Simulation summary

HSE06 run on Hf3WAl2 in P-3m1 (remark: doubtful: it includes the strain energy of another functional's geometry) finished: formation energy from the elements = -0.33 eV per atom